First-principles data

WTa2 in Fmmm, (010) surface, 4.6 Å film by PBEsol => mean distance to the nearest neighbour 2.680 Å, distance between the film's outermost nuclei 2.224 Å, shortest distance between two atoms 2.550 Å
lithium metahafnate in C2/m, (100) face, film thickness 18.7 Å by HSE06@PBE => electron affinity 1.15 eV
AgAl3 in Cmmm, Pd on the Ag site (Pd_Ag), substitution level 1/8 by PBEsol => density of states within about 0.4 eV of the Fermi level 0.367 states/eV per atom
FeNi4 in Immm by LDA => formation energy -0.03 eV per atom
CuAl2O4 in Fd-3m by r²SCAN (remark: doubtful) => density of states within about 0.4 eV of the Fermi level 0.412 states/eV per atom, spin polarisation near the Fermi level -97.72 %
WGeSi in Cmcm, (001) face, film thickness 6.9 Å by PBE => surface energy 1.88 J/m²
trinickel silicide in Pm-3m by PBEsol => lattice constant a 3.462 Å; vs measured: a = 3.504 Å (Cu3Au type)
zircon-type YAsO4 in I41/amd by rSCAN (remark: doubtful: it includes the strain energy of another functional's geometry) => formation energy -2.60 eV per atom
HfZrNi2Sn2 in R3m, (11-20) face, film thickness 4.2 Å by PBE => calculated band gap 0.35 eV
Al2SbAs in P4mm, freestanding sheet, thickness of 3 layers by PBE+D3(BJ) => mean distance to the nearest neighbour 2.610 Å, height between the outermost atoms 14.56 Å, mean spacing of the layers 5.597 Å
Sc2InAlN4 in R-3m, neutral Sc vacancy (V_Sc), 32-site supercell, all Δμ = 0 relative to the elemental phases by PBEsol => formation energy 9.00 eV
Ta2Nb4O15 in Cm by MACE-MPA-0 (machine-learned potential) => transverse speed of sound in a polycrystal 2.318 km/s, elastic Debye temperature 326.9 K
B27 titanium monosilicide, (100) face, film thickness 6.5 Å by PBEsol => surface energy 2.56 J/m²
SnSi3 in Pmn21, (100) surface, 10.1 Å film, hydrogen-capped by WC => ionization energy 4.59 eV
gallium(III) antimonide in P4/mmm by PET-MAD-S 1.6 (machine-learned potential) => formation energy 0.06 eV per atom; vs measured: GaSb (F-43m): formation enthalpy = -41.8 kJ/mol (298 K)
AlB2-type MgB2 in P6/mmm, neutral B vacancy, 24-atom cell by LDA => mean outward shift of the defect site's first shell of neighbours 0.312 Å, largest shift of a host atom 0.312 Å